Computed values

## PdCo₃Te₈ [C2/m, No. 12], -1.6% [010] uniaxial strain
GGA-PBEsol results
mean density of states in a window of roughly ±0.4 eV centred on E_F: 0.515 states/eV per atom
ΔE vs. the undeformed cell: 1.071 meV per atom
uniaxial stress (tension positive): -1.136 GPa